Formula, Space group, Case, Functional, Volume [Å³/atom]
rhombohedral As₄CTa₅, No. 166, external pressure of 3 GPa, PBEsol, 16